Crystal, Space group, Theory, Volume [Å³/atom]
AlIr2Ti, I4/mmm, PET-OMat-S (machine-learned potential), 14.5